Task: estimate the HSE06+BSE result for H6S2IBr (space group R3m).
Answer: binding energy Eb of the lowest-energy direct exciton 0.765 eV, spectral position of the lowest-energy bright exciton 4.626 eV and refractive index at 589 nm including excitonic effects 2.243

Task: estimate the HSE06+BSE result for Li₃ClBr₂ (space group Imm2).
Answer: binding energy Eb of the lowest-energy direct exciton 0.850 eV, spectral position of the lowest-energy bright exciton 5.473 eV and refractive index at 589 nm including excitonic effects 1.816

Task: estimate the HSE06+BSE result for Mg₂SiO₄ (space group I4̄2d) (at 3 GPa).
Answer: binding energy Eb of the lowest-energy direct exciton 0.798 eV and refractive index at 589 nm including excitonic effects 1.718
As measured, Mg2SiO4 (olivine) at ambient pressure has a refractive index of 1.65 (at 589 nm, mean index).

Task: estimate the HSE06+BSE result for TeO₂ (space group Fdd2) (+1% (001) biaxial strain).
Answer: binding energy Eb of the lowest-energy direct exciton 0.523 eV, spectral position of the lowest-energy bright exciton 4.509 eV and refractive index at 589 nm including excitonic effects 2.342
Experiment gives unstrained TeO2 (phase not stated) a refractive index of 2.35 (visible).

Q: What does HSE06+BSE give for RbAsS₂ (space group Cc) (+2% (010) biaxial strain)?
A: The binding energy Eb of the lowest-energy direct exciton is 1.025 eV and the spectral position of the lowest-energy bright exciton is 1.841 eV.

Q: What does HSE06+BSE give for CsO₄Br (space group F4̄3m) (in the CsO₄Cl lattice)?
A: The binding energy Eb of the lowest-energy direct exciton is 3.310 eV and the spectral position of the lowest-energy bright exciton is 4.155 eV.

Q: What does HSE06+BSE give for Li2LaAlO4 (space group I-42m) (+2.4% biaxial strain in the (110) plane, other dimensions held) (remark: doubtful)?
A: The binding energy Eb of the lowest-energy direct exciton is 0.986 eV, the spectral position of the lowest-energy bright exciton is 5.642 eV and the refractive index at 589 nm including excitonic effects is 1.963.

Q: What does HSE06+BSE give for SrNbF7 (space group P21/m)?
A: The binding energy Eb of the lowest-energy direct exciton is 2.963 eV, the spectral position of the lowest-energy bright exciton is 5.526 eV and the refractive index at 589 nm including excitonic effects is 1.642.

Task: estimate the HSE06+BSE result for Li₂ScO₆I (space group R3̄) (at 8 GPa).
Answer: binding energy Eb of the lowest-energy direct exciton 1.312 eV, spectral position of the lowest-energy bright exciton 4.492 eV and refractive index at 589 nm including excitonic effects 2.066

Task: estimate the HSE06+BSE result for KAg2AsCl6 (space group R-3).
Answer: binding energy Eb of the lowest-energy direct exciton 1.056 eV, spectral position of the lowest-energy bright exciton 3.265 eV and refractive index at 589 nm including excitonic effects 2.100

Task: estimate the HSE06+BSE result for beta-BeO (-0.5% uniaxial strain parallel to [001]).
Answer: binding energy Eb of the lowest-energy direct exciton 0.738 eV and refractive index at 589 nm including excitonic effects 1.754
When unstrained BeO (bromellite (wurtzite type), P63mc) is measured, the refractive index is 1.719 (at 589 nm). When unstrained BeO (wurtzite, P63mc) is measured, the exciton binding energy is 175 meV, or 0.175 eV.

Q: What does HSE06+BSE give for GaNbO4 (space group C2/m)?
A: The binding energy Eb of the lowest-energy direct exciton is 1.017 eV, the spectral position of the lowest-energy bright exciton is 4.676 eV and the refractive index at 589 nm including excitonic effects is 2.154.

Q: What does G0W0+BSE give for AgInCl₄ (space group I4̄) (in the NaInCl₄ lattice)?
A: The binding energy Eb of the lowest-energy direct exciton is 1.127 eV, the spectral position of the lowest-energy bright exciton is 3.988 eV and the refractive index at 589 nm including excitonic effects is 1.696.

Q: What does G0W0+BSE give for KInC₂O₆ (space group R3̄)?
A: The binding energy Eb of the lowest-energy direct exciton is 1.926 eV, the spectral position of the lowest-energy bright exciton is 6.825 eV and the refractive index at 589 nm including excitonic effects is 1.634.

Task: estimate the HSE06+BSE result for BaHfV₂O₈ (space group P3̄m1).
Answer: binding energy Eb of the lowest-energy direct exciton 1.328 eV, spectral position of the lowest-energy bright exciton 3.357 eV and refractive index at 589 nm including excitonic effects 2.046

Q: What does HSE06+BSE give for YTaO4 (space group I-4m2)?
A: The binding energy Eb of the lowest-energy direct exciton is 0.610 eV, the spectral position of the lowest-energy bright exciton is 3.981 eV and the refractive index at 589 nm including excitonic effects is 2.198.